Computed values

Within DFT-PBEsol, LiMgP (F-43m, #216) (with the lattice vectors of LiMgAs) is found to have a mean nearest-neighbour (NN) spacing of 2.664 Å and an average distance from the P site to its 8 nearest neighbors of 2.664 Å. NiCu (P4/mmm) (on the lattice of AuCu) was studied in DFT-PBEsol, where its mean nearest-neighbour (NN) spacing equals 2.669 Å and its average distance from the Ni site to its 12 nearest neighbors equals 2.725 Å. MgZnSSe (Pmm2, #25) (+2.4% (010) biaxial strain, out-of-plane dimension fixed) was studied in DFT-PBEsol, where its mean nearest-neighbour (NN) spacing equals 2.436 Å, its shortest bond length from Se to its first coordination sphere equals 2.465 Å and its maximum first-shell bond length around selenium equals 2.585 Å. Within DFT-PBEsol, HfRu (Pm-3m, #221) (with the lattice vectors of TiRu) is found to have a mean nearest-neighbour (NN) spacing of 2.638 Å and an average distance from the Hf site to its 8 nearest neighbors of 2.638 Å. CsO (Immm, #71) (+2.4% (001) biaxial strain, out-of-plane dimension fixed) was studied in DFT-r2SCAN, where its mean nearest-neighbour (NN) spacing equals 2.248 Å, its shortest bond length from O to its first coordination sphere equals 1.514 Å and its maximum first-shell bond length around oxygen equals 1.514 Å. CdZn2O3 (I4/mmm, #139) (with the lattice vectors of MgZn2O3) was studied in DFT-PBEsol, where its mean nearest-neighbour (NN) spacing equals 2.039 Å and its average distance from the Cd site to its 6 nearest neighbors equals 2.162 Å. anti-La2O3-type Mg3Sb2 (-1.5% strain along [11-20], no Poisson relaxation) was studied in DFT-PBEsol, where its mean nearest-neighbour (NN) spacing equals 2.859 Å, its shortest bond length from Mg to its first coordination sphere equals 2.810 Å and its maximum first-shell bond length around magnesium equals 3.224 Å. rock-salt MgSe (Fm-3m, #225) (under +1.8% shear between [110] and [001]) was studied in DFT-PBEsol, where its mean nearest-neighbour (NN) spacing equals 2.725 Å, its shortest bond length from Se to its first coordination sphere equals 2.725 Å and its maximum first-shell bond length around selenium equals 2.725 Å. Within DFT-PBEsol, NiCuAl2 (P4/mmm, #123) (with the lattice vectors of PtCuAl2) is found to have a mean nearest-neighbour (NN) spacing of 2.619 Å and an average distance from the Ni site to its 12 nearest neighbors of 2.707 Å. Within DFT-PBEsol, VWSi4 (Cmmm, #65) (with the lattice vectors of TaWSi4) is found to have a mean nearest-neighbour (NN) spacing of 2.618 Å and an average distance from the V site to its 10 nearest neighbors of 2.638 Å. Within DFT-PBEsol, tetragonal Pt2Si (under +2.25% shear between [100] and [001]) is found to have a mean nearest-neighbour (NN) spacing of 2.441 Å, a shortest bond length from Pt to its first coordination sphere of 2.441 Å and a maximum first-shell bond length around platinum of 2.971 Å. Within DFT-PBEsol, Pt2CuAl (P3m1, #156) (with the lattice vectors of Ag2CuAl) is found to have a mean nearest-neighbour (NN) spacing of 2.624 Å and an average distance from the Pt site to its 12 nearest neighbors of 2.821 Å. Within DFT-PBEsol, LaScInN3 (I4mm, #107) (with the lattice vectors of YScInN3) is found to have a mean nearest-neighbour (NN) spacing of 2.147 Å and an average distance from the La site to its 6 nearest neighbors of 2.389 Å. Pd2ZrSi2 (I4/mmm, #139) (with the lattice vectors of Fe2ZrSi2) was studied in DFT-PBEsol, where its mean nearest-neighbour (NN) spacing equals 2.334 Å and its average distance from the Pd site to its 4 nearest neighbors equals 2.285 Å. Within DFT-PBEsol, Hf2Pd (I4/mmm, #139) (with the lattice vectors of Hf2Au) is found to have a mean nearest-neighbour (NN) spacing of 2.915 Å and an average distance from the Pd site to its 12 nearest neighbors of 3.013 Å. Within DFT-PBEsol, WCu2Pt (P4/mmm, #123) (with the lattice vectors of WMo2Pt) is found to have a mean nearest-neighbour (NN) spacing of 2.767 Å and an average distance from the Cu site to its 12 nearest neighbors of 2.780 Å. TaHfC2 (P-3m1, #164) (with the lattice vectors of TaNbC2) was studied in DFT-PBEsol, where its mean nearest-neighbour (NN) spacing equals 2.248 Å and its average distance from the Hf site to its 6 nearest neighbors equals 2.302 Å. Hf2InC (P6_3/mmc, #194) (with the lattice vectors of Ti2InC) was studied in DFT-PBEsol, where its mean nearest-neighbour (NN) spacing equals 2.352 Å and its average distance from the Hf site to its 3 nearest neighbors equals 2.164 Å. VTaNbC3 (I4mm, #107) (with the lattice vectors of TiTaNbC3) was studied in DFT-PBEsol, where its mean nearest-neighbour (NN) spacing equals 2.137 Å and its average distance from the V site to its 6 nearest neighbors equals 2.188 Å. CdSnO3 (R-3, #148) (with the lattice vectors of CdTiO3) was studied in DFT-PBEsol, where its mean nearest-neighbour (NN) spacing equals 2.025 Å and its average distance from the Sn site to its 6 nearest neighbors equals 2.033 Å. Ge5Si (P3m1, #156) (+2.25% (11-20) biaxial strain, out-of-plane dimension fixed) was studied in DFT-PBEsol, where its mean nearest-neighbour (NN) spacing equals 2.464 Å, its shortest bond length from Ge to its first coordination sphere equals 2.448 Å and its maximum first-shell bond length around germanium equals 2.512 Å. Be5Pt (F-43m, #216) (with the lattice vectors of Be5Co) was studied in DFT-PBEsol, where its mean nearest-neighbour (NN) spacing equals 2.143 Å and its average distance from the Pt site to its 16 nearest neighbors equals 2.410 Å. Within DFT-PBEsol, ScGaAl2N4 (P-42m, #111) (+3.6% (001) biaxial strain, out-of-plane dimension fixed) is found to have a mean nearest-neighbour (NN) spacing of 1.986 Å, a shortest bond length from Al to its first coordination sphere of 1.962 Å and a maximum first-shell bond length around aluminum of 1.962 Å. CuAl2 (P-3m1, #164) (with the lattice vectors of NiAl2) was studied in DFT-PBEsol, where its mean nearest-neighbour (NN) spacing equals 2.503 Å and its average distance from the Cu site to its 6 nearest neighbors equals 2.503 Å.